Simulation summary

formula  symmetry  case  functional  lowest phonon at X (negative if imaginary) by a learned potential [cm⁻¹]
Cs₂AgBiBr₆ (CABB)  Fm3̄m, no. 225  at: X  a learned potential, harmonic, on a structure that the potential relaxed and DFT didn't  -17